Calculated properties

PtPbBr6 (No. 15) was studied in r2SCAN+rVV10, where its ΔH_f equals -0.6 eV per atom.
Mn4GeSe8 (No. 216) was studied in r²SCAN, where its atomic volume equals 22 A^3/atom.
C24H14 (No. 14) was studied in r2SCAN+rVV10 shifted to the HSE06 gap, where its refractive index at 589 nm for light polarized at 25° to a equals 0.62, its refractive index at 589 nm at 26° to the c axis equals 1.96 and its b-axis refractive index at 589 nm equals 2.06.
Y4SbP2 (No. 63) was studied in r2SCAN+rVV10, where its magnetic moment per atom equals 0.0 μB per atom.